WC predicts that a sheet of VSSe has a magnetic moment of 0.2 μB per atom.
PBE+D3(BJ) predicts that HfV4S5Se5 (space group P3m1) (at 4 GPa) (remark: doubtful) has a magnetic moment of 0.2 μB per atom.
r²SCAN predicts that the yttrium cobalt nickel oxide YCo3Ni4O12 (space group Im-3) has a magnetic moment of 0.1 μB per atom.
PBE0 gives lithium manganese silicate (space group Fmm2) a magnetic moment of 0.0 μB per atom.